Simulation summary

CaY2Se4 in Imma | r²SCAN+rVV10 shifted to the HSE06 gap | index of refraction along a at a wavelength of 589 nm 2.63 | refractive index for 589 nm light polarised parallel to the b-axis 2.59 | refractive index n_c at 589 nm 2.68
PtGeO4 in C2/m | r²SCAN+rVV10 shifted to the HSE06 gap | n(589 nm) for E ⊥ bc 2.01 | refractive index for 589 nm light polarised parallel to the b-axis 2.42 | refractive index n_c at 589 nm 2.49
Rb4SnSiS6 in Cm | r²SCAN+rVV10 shifted to the HSE06 gap | refractive index for 589 nm light polarised parallel to the b-axis 1.91 | principal refractive index at 589 nm (55° from a) 2.03 | n at 589 nm along the indicatrix axis 21° from the crystallographic c axis 2.04
SmYS2I2 in Pmm2 | r²SCAN+rVV10 shifted to the HSE06 gap | index of refraction along a at a wavelength of 589 nm 2.34 | refractive index for 589 nm light polarised parallel to the b-axis 2.26 | refractive index n_c at 589 nm 2.23
Na2Ni3Se4 in Fmmm | r²SCAN shifted to the HSE06 gap | index of refraction along a at a wavelength of 589 nm 3.77 | refractive index for 589 nm light polarised parallel to the b-axis 3.60 | refractive index n_c at 589 nm 3.82
Cs2Cu2CrS4 in P42/mcm | r²SCAN shifted to the HSE06 gap | ordinary index n_o at 589 nm (E ⊥ c) 2.38 | refractive index n_c at 589 nm 2.48
K2W3O9(TeO3) in P21/c | r²SCAN shifted to the HSE06 gap | n at 589 nm along the indicatrix axis 49° from the crystallographic c axis 2.11 | principal refractive index at 589 nm (19° from a) 2.13 | refractive index for 589 nm light polarised parallel to the b-axis 2.14
Mg2Al3MoS8 in R-3m | r²SCAN shifted to the HSE06 gap | ordinary index n_o at 589 nm (E ⊥ c) 2.42 | refractive index n_c at 589 nm 2.56
Fr2TaAt6 in I4/mmm | r²SCAN+rVV10 shifted to the HSE06 gap | ordinary index n_o at 589 nm (E ⊥ c) 2.63 | refractive index n_c at 589 nm 3.04
K3Tm2ScSe6 in C2/m | r²SCAN+rVV10 shifted to the HSE06 gap | RI (λ = 589 nm, ⊥ ab plane) 2.33 | refractive index for 589 nm light polarised parallel to the b-axis 2.53 | index of refraction along a at a wavelength of 589 nm 2.53
GaUI6 in C2/m | r²SCAN+rVV10 shifted to the HSE06 gap | refractive index for 589 nm light polarised parallel to the b-axis 2.38 | n at 589 nm along the indicatrix axis 15° from the crystallographic c axis 2.56 | principal refractive index at 589 nm (32° from a) 2.56
KLiPaCl6 in P-31c | r²SCAN+rVV10 shifted to the HSE06 gap | ordinary index n_o at 589 nm (E ⊥ c) 1.67 | refractive index n_c at 589 nm 1.65
RbKHgBr4 in P21/m | r²SCAN+rVV10 shifted to the HSE06 gap | refractive index for 589 nm light polarised parallel to the b-axis 1.85 | principal refractive index at 589 nm (3° from a) 1.86 | refractive index at 589 nm nearly normal to the ab plane 1.87
CsReO2Cl4 in P21/c | r²SCAN shifted to the HSE06 gap | refractive index for 589 nm light polarised parallel to the b-axis 2.02 | index of refraction along a at a wavelength of 589 nm 2.07 | refractive index n_c at 589 nm 2.11
KAg2PSe4 in I-42m | r²SCAN+rVV10 shifted to the HSE06 gap | ordinary index n_o at 589 nm (E ⊥ c) 2.90 | refractive index n_c at 589 nm 2.63
Ba2UO4 in Pbam | r²SCAN+U shifted to the HSE06 gap | index of refraction along a at a wavelength of 589 nm 2.17 | refractive index for 589 nm light polarised parallel to the b-axis 2.04 | refractive index n_c at 589 nm 2.17